Calculations on LiSi(CN2)N (P3m1) with a calculation of effective masses (r2SCAN on HSE06's structure, without spin-orbit coupling) (remark: or more) yield a hole effective mass in the heaviest direction of 50 m0.

Calculations on LiGa2SbO6 (R3) with PBE yield a hole effective mass in the heaviest direction of 3.20 m0, a valence-band DOS effective mass of 9.15 m0, an energy separation between the highest and second-highest valence bands at the VBM k-point of 0.27 eV and a minimum splitting between the top two valence bands near the VBM of 0.01 eV.

With a calculation of effective masses (r2SCAN on HSE06+D3's structure, without spin-orbit coupling), we obtain for Cu7Ga11S20 (P222) (remark: or more) a hole effective mass in the heaviest direction of 50 m0.

Calculations on PbO (R3m) with r²SCAN yield a hole effective mass in the heaviest direction of 0.494 m0 and an energy separation between the highest and second-highest valence bands at the VBM k-point of 2.65 eV.